{"compound": "CdAs₂ (cadmium diarsenide)", "space_group": "I4₁22, No. 98", "method": "DFT (r2SCAN)", "lattice constant a [Å]": 8.051, "lattice constant c [Å]": 4.712, "density [g/cm³]": 5.704, "mean distance to the nearest neighbour [Å]": 2.537, "mean distance from Cd to its 4 nearest neighbours [Å]": 2.724, "observed": "a = 7.95, c = 4.67 Å (powder, X-ray diffraction), density 5.8 g/cm³ (tetragonal)"}
{"compound": "RbK₂TeH", "space_group": "P4/mmm, No. 123", "method": "DFT (PBEsol)", "mean electronic relative permittivity": 3.984, "long-wavelength refractive index (mean over directions)": 1.996, "birefringence (extraordinary less ordinary index)": 0.009}
{"compound": "hexagonal niobium diboride", "system": "(101̄0)-plane biaxial strain: +0.8%", "method": "DFT (PBEsol)", "remark": "without LO-TO splitting", "top optical phonon [cm-1]": 819}
{"compound": "SrCa₂F₆", "space_group": "P3̄1m, No. 162", "method": "DFT (LDA)", "lowest optical phonon at the zone centre (negative if imaginary) [cm⁻¹]": 50.61, "mean electronic relative permittivity": 2.183, "long-wavelength refractive index (mean over directions)": 1.477, "birefringence (extraordinary less ordinary index)": -0.043}
{"compound": "Pd₃TeS₅", "space_group": "Cm, No. 8", "method": "rVV10", "density of states within about 0.4 eV of the Fermi level [states/eV per atom]": 0.369, "shear modulus (Hill average) [GPa]": 25.66, "Young's modulus (Hill average) [GPa]": 64.18, "highest zone-centre vibration of the computed cell [cm⁻¹]": 293.9, "Poisson's ratio (Hill average)": 0.251}
{"compound": "Pb₄CdSTe₄", "space_group": "R3̄m, No. 166", "method": "DFT (PBEsol)", "elastic Debye temperature [K]": 171.8}
{"compound": "Mo2Ni4Al3Ga3", "space_group": "I4/mmm", "method": "DFT (r2SCAN)", "energy of formation [eV/atom]": -0.4}
{"compound": "AgZrZn₂", "space_group": "P4/mmm, No. 123", "method": "PET-MAD-S 1.6 (machine-learned potential)", "lowest optical phonon at the zone centre (negative if imaginary) [cm⁻¹]": 114.7}
{"compound": "ZnTl₂Se₄", "space_group": "I4̄2m, No. 121", "method": "r²SCAN+rVV10", "calculated smallest direct gap [eV]": 0.344}
{"compound": "LaAuSn", "space_group": "P6₃mc, No. 186", "system": "(0001)-plane biaxial strain: -2%", "method": "r²SCAN+D3(BJ)", "volume [Å³/atom]": 26}
{"compound": "Cs2CaMgF6", "space_group": "Fm-3m", "method": "DFT (LDA)", "mean electron mass [m_e]": 0.42}
{"compound": "Al₃PAs₂", "space_group": "P3m1, No. 156", "method": "DFT (r2SCAN)", "calculated smallest direct gap [eV]": 2.242}
{"compound": "ZrIr7", "space_group": "Fm-3m", "method": "DFT (PBEsol)", "lowest optical phonon at the zone centre (negative if imaginary) [cm⁻¹]": 102.4, "electron-phonon coupling constant λ": 0.382, "electrons' mean free path at 300 K [nm]": 8.733}
{"compound": "CsRbPdH₄", "space_group": "Pmmm, No. 47", "method": "DFT (PBEsol)", "bulk modulus [GPa]": 14}
{"compound": "Fe₆SnGe", "space_group": "P4/mmm, No. 123", "method": "PET-OMat-S (machine-learned potential)", "volume [Å³/atom]": 13}
{"compound": "Mg₂ZnO₃", "space_group": "I4/mmm, No. 139", "system": "uniaxial strain ∥ [110]: -2.4%", "method": "AM05", "volume [Å³/atom]": 10}
{"compound": "Ta₃W₅", "space_group": "Im3̄m, No. 229", "method": "DFT (r2SCAN)", "Poisson's ratio (Hill average)": 0.343, "longitudinal speed of sound in a polycrystal [km/s]": 4.695, "transverse speed of sound in a polycrystal [km/s]": 2.294, "elastic Debye temperature [K]": 300.8}
{"compound": "MoGeSi", "space_group": "C2/c, No. 15", "method": "PET-OMat-S (machine-learned potential)", "bulk modulus [GPa]": 168}
{"compound": "BeS (beryllium sulfide)", "space_group": "P4/nmm, No. 129", "method": "rev-vdW-DF2", "remark": "without LO-TO splitting", "top optical phonon [cm-1]": 678}
{"compound": "LaCu", "space_group": "P63/mmc", "system": "on the lattice of LaIr", "method": "DFT (r2SCAN)", "density of states within about 0.2 eV of the Fermi level [states/eV per atom]": 1.264, "Drude plasma energy (mean over directions) [eV]": 4.291, "Drude plasma energy (in the basal plane) [eV]": 4.479, "Drude plasma energy (along c) [eV]": 3.888, "resistivity times mean free path, ρλ (mean over directions) [10⁻¹⁶ Ω m²]": 11.35, "resistivity times mean free path, ρλ (in the basal plane) [10⁻¹⁶ Ω m²]": 10.26}
{"compound": "AgCu₅", "space_group": "P4/mmm, No. 123", "method": "DFT (PBEsol)", "lowest optical phonon at the zone centre (negative if imaginary) [cm⁻¹]": 82.26}
{"compound": "Ti₄PtZn", "space_group": "P4/mmm, No. 123", "method": "DFT (PBEsol)", "lowest optical phonon at the zone centre (negative if imaginary) [cm⁻¹]": 100.7, "resistivity from phonons at 300 K (in the basal plane) [μΩ cm]": 31.64, "resistivity from phonons at 300 K (along c) [μΩ cm]": 65.84, "electron-phonon coupling constant λ": 0.479, "electrons' mean free path at 300 K [nm]": 3.354}
{"compound": "CaCu₂SiTe₄", "space_group": "I4̄2m, No. 121", "method": "optB88-vdW", "hole mass (harmonic mean over directions) [m_e]": 0.506}
{"compound": "YAgGe₂S₄", "space_group": "P2/m, No. 10", "method": "WC", "remark": "doubtful", "mean electron mass [m_e]": 0.65}